First-principles data

* Y5Te, (110) film, about 13 Å thick, with Sc for the outermost Y: vdW-DF-cx work function 2.4 eV
* (010) Sc6PAs5 surface [C2/m], film thickness 17.1 Å: SG4 work function 4.1 eV
* SnGeTe3 [Ima2], (010) surface, 18.9 Å film: LDA (remark: doubtful) work function 4.6 eV
* (101) Ta3WMo2 surface [P4/mmm], film thickness 12.1 Å: PBEsol work function 3.9 eV
* (11-20) PtNiF2 surface [R-3m], film thickness 8.4 Å: PBEsol work function 5.0 eV
* (100) Mg4Ag3 surface [I4/mmm], film thickness 5.0 Å: HSE06 work function 3.6 eV
* (100) Fe2Pt2Ni3 surface [C2/m], film thickness 4.1 Å: r2SCAN work function 4.7 eV
* (10-10) Sr6RhSb2 surface [P-62m], film thickness 22.5 Å: HSE06 work function 2.4 eV